DFT results

Formula  Space group  Case  Functional  Remark  Result
Mg2GeSiN4  Pc  +2% uniaxial strain along [100], other dimensions held  HSE06@PBE  -  calculated smallest direct gap 4.997 eV
SrMnBi₂  P4/nmm  -  HSE06 hybrid DFT  -  calculated band gap 0.00 eV
magnesium tin nitride  P3m1  biaxially strained by +0.8% in the (112̄0) plane  MACE-MPA-0 (machine-learned potential)  -  mean atomic volume 14.6 Å3/atom
LiNbO3-type ZnSnO3  R3c  -  PET-OMat-S (machine-learned potential)  -  mean atomic volume 11.8 Å3/atom
Mn3FeSi4  R3  +2% uniaxial strain along [0001]  DFT (PBE)  -  magnetization M 0.37 μB/atom
Mn₃Co₃Pt₂  P4mm  -  DFT (PBE)  not the ground state; doubtful  mean density of states in a window of roughly ±0.2 eV centred on E_F 0.874 states/eV per atom
Hf₂Si₂PBr  P4mm  -  PET-OMAD-S (machine-learned potential)  -  elastic constant C44 92.52 GPa
Ni5In4Sn  Cm  -  DFT-LDA  doubtful: it includes the strain energy of another functional's geometry  E_form -0.01 eV per atom